Calculated properties

reconstructed bare m-HfO2 (001), with O swapped for 2 F at 11.4 nm⁻², recoil ejection of HfF from the surface, kick along the outward normal to the group HfF as a whole with ligands that it shared with its neighbours, which has 3 Hf-O, 3 Hf-F and 1 F-Hf bonds to the surface and whose Hf lies 1.41 Å below the highest atom, 1.06 nm² cell at 0 K, one trajectory after a recoil of 22.13 eV
functional: r2SCAN molecular dynamics
remark: may be off, as the trajectory didn't conserve energy well
ΔPE at 313.66 fs: 15.35 eV
ΔPE at 351 fs: 15.62 eV